Formula	Space group	Theory	Result
GeNb2Ru5	Pbam, No. 55	r2SCAN	nearest-neighbour Ru–Ge distance 2.54 Å; nearest-neighbour Nb–Ru distance 2.65 Å
Zr2Ti2Zn	C2/c	r2SCAN	average volume per atom 19 A^3/atom
CuGe2Ti	P4/nmm, No. 129	r2SCAN	modulus of rigidity (G) 76.3 GPa; modulus of elasticity in tension 191 GPa; ν 0.25; density ρ 7.17 g cm⁻³; B 126 GPa; universal anisotropy index (5G_V/G_R + K_V/K_R − 6) 0.26
Ba4CoO10Ti2	Cmce, No. 64	r2SCAN+U	hole effective density of states (Nv) at room temperature 4.5e+20 cm⁻³; splitting between the top valence band and the next same-spin band 0.00 eV; energy distance to the opposite-spin VBM 0.13 eV